Computed values

We ran HISS on interstitial H near the a-HfO₂/a-Al₂O₃ interface (5.8 Å from interface 1 in a-HfO₂, bonded to 1 O for q = +1 and to 3 Hf for q = -1) (remark: one site in one model; shallow levels aren't counted; its depth differs with its charge) and found that its lowest-formation-energy charge state with the Fermi level at the valence band edge of amorphous HfO₂ is 1 e and its charge state of lowest formation energy at the conduction band minimum of amorphous HfO₂ is -1 e.
When an O vacancy with added Cl near the interface of amorphous HfO2 on amorphous SiO2 (0.3 Å into the amorphous HfO2 from interface 1) is calculated with HISS (remark: one site in one model; shallow levels aren't counted), the lowest-formation-energy charge state with the Fermi level at the valence band edge of amorphous HfO₂ is 1 e and the charge state of lowest formation energy at the conduction band minimum of amorphous HfO₂ is -1 e.